DFT results

r2SCAN+rVV10 gives S10 Se4 Si7 (Ibam) a ΔE<sub>f</sub> of -0.67 eV/atom.
r2SCAN+rVV10 gives Cu3 Si1 Te4 (I-42m) a ΔE<sub>f</sub> of -0.12 eV/atom.
OFR2 predicts that Ag3 Cd1 Ga2 Te6 (Pm) has a ΔE<sub>f</sub> of -0.23 eV/atom.
DFT-r2SCAN predicts that Al8 Sb2 Te9 (P2<sub>1</sub>) has a ΔE<sub>f</sub> of -0.46 eV/atom.